First-principles data

LAK on r2SCAN geometries predicts that a Zn atom (bonded to 4 O at 1.90 to 2.04 Å) in amorphous multicomponent oxide with In, Ga and Zn cations in a mole ratio of 1:3:2 (pristine structure from quench run 7) (remark: such values missed their lab check; a learned potential made the glass) has a ⁶⁷Zn C_Q of 24.1 MHz. LAK on r2SCAN geometries predicts that a Zn atom (bonded to 4 O; to 5 O without the defect; 2.66 Å from the defect) at an O vacancy holding one H (charge -1; as H on metal; the missing O was bonded to 1 In, 1 Ga and 2 Zn; nearest metals Ga at 1.9 Å, Zn at 2.0 Å, In at 2.2 Å, Zn at 2.7 Å and Ga at 3.5 Å) in InGaZnO$_{4}$ in a low-density amorphous state at 5.53 g/cm³ (remark: such values missed their lab check; a learned potential made the glass; it may ionize in a larger cell; metals trap two of the electrons, and in HSE06 such forms are almost never as stable as charge +1) has a ⁶⁷Zn C_Q of -15.8 MHz. r²SCAN predicts that a Zn atom (bonded to 4 O; 3.08 Å from the defect) at an O vacancy holding one H (charge +1; as H on metal; the missing O was bonded to 3 In and 1 Zn; nearest metals Zn at 2.0 Å, In at 2.1 Å, In at 2.2 Å, In at 2.7 Å and Zn at 2.8 Å) in amorphous In-Zn oxide (In:Zn = 1:3) (remark: such values missed their lab check; a learned potential made the glass; the sign means little, as η is near 1) has a ⁶⁷Zn C_Q of 14.1 MHz and an EFG asymmetry parameter η of 1. LAK on r2SCAN geometries gives a Zn atom (bonded to 4 O; to 5 O without the defect; 3.80 Å from the defect) at an O vacancy (charge 0; the missing O was bonded to 3 Ga; nearest metals Ga at 1.6 Å, Ga at 1.6 Å, Ga at 2.3 Å, Ga at 3.3 Å and Ga at 3.7 Å) in amorphous Ga-Zn oxide (Ga:Zn = 5:1) (remark: such values missed their lab check; a learned potential made the glass; the sign means little, as η is near 1) a ⁶⁷Zn C_Q of 28.2 MHz. HSE06 on r2SCAN geometries gives a Zn atom (bonded to 4 O; 2.81 Å from the defect) at interstitial H (charge -1; as a hydroxyl; nearest metals Ga at 2.3 Å, Zn at 2.4 Å, Zn at 2.7 Å, Zn at 2.8 Å and In at 3.0 Å) in amorphous multicomponent oxide with In, Ga and Zn cations in a mole ratio of 1:3:6 (remark: such values missed their lab check; a learned potential made the glass; metals trap two of the electrons, and in HSE06 such forms are almost never as stable as charge +1) a ⁶⁷Zn C_Q of -32.5 MHz. r²SCAN gives a Zn atom (bonded to 4 O; 2.86 Å from the defect) at interstitial H (charge -1; as a hydroxyl; nearest metals In at 2.6 Å, Zn at 2.7 Å, In at 2.8 Å, Zn at 2.8 Å and Zn at 2.9 Å) in amorphous InZnO_x (In/Zn = 1/2) (remark: such values missed their lab check; a learned potential made the glass; metals trap two of the electrons, and in HSE06 such forms are almost never as stable as charge +1; includes a lasting rearrangement of the glass; the sign means little, as η is near 1) a ⁶⁷Zn C_Q of 22.2 MHz and an EFG asymmetry parameter η of 0.96. HSE06 on r2SCAN geometries gives a Zn atom (bonded to 4 O; 3.94 Å from the defect) at an O vacancy (charge 0; the missing O was bonded to 2 Ga and 2 Zn; nearest metals Ga at 1.4 Å, Ga at 1.6 Å, Zn at 2.1 Å, Zn at 2.6 Å and Ga at 3.4 Å) in amorphous GaZnO_x (Ga/Zn = 2/1) (remark: such values missed their lab check; a learned potential made the glass) a ⁶⁷Zn C_Q of 9.1 MHz. LAK on r2SCAN geometries gives a Zn atom (bonded to 4 O at 1.93 to 2.02 Å) in amorphous multicomponent oxide with In, Ga and Zn cations in a mole ratio of 4:2:3 (pristine structure from quench run 3) (remark: such values missed their lab check; a learned potential made the glass) a ⁶⁷Zn C_Q of 34.6 MHz.